Calculated properties

- CsRbSr₂Cl₆ in Amm2, #38: DFT-PBEsol (remark: doubtful: it includes the strain energy of another functional's geometry) CsSrCl₃–RbSrCl₃ mixing energy (Cmcm endmembers as reference) 0.723 meV per atom